## C7H5Br2NO2 (P-1), at 4.5 GPa
rev-vdW-DF2 results
computed Eg (direct): 2.677 eV

## NaSeO4 (P-1)
DD-r2SCANH results
computed Eg (direct): 8.141 eV
median photon energy hν for optical transitions: 14.60 eV